An O atom (bonded to 2 Ga and 1 Zn; to 1 In, 2 Ga and 1 Zn without the defect; 3.92 Å from the defect) at an O vacancy holding one H (charge -1; as H on metal; the missing O was bonded to 2 In and 1 Zn; nearest metals Zn at 1.7 Å, In at 1.7 Å, In at 2.3 Å, Zn at 3.2 Å and In at 3.3 Å) in amorphous InGaZnO4 of low density (5.53 g/cm³) was studied in LAK on r2SCAN geometries (remark: such values missed their lab check; a learned potential made the glass; metals trap two of the electrons, and in HSE06 such forms are almost never as stable as charge +1; the sign means little, as η is near 1), where its ¹⁷O quadrupole coupling C_Q (eQV_zz/h) equals 2.53 MHz.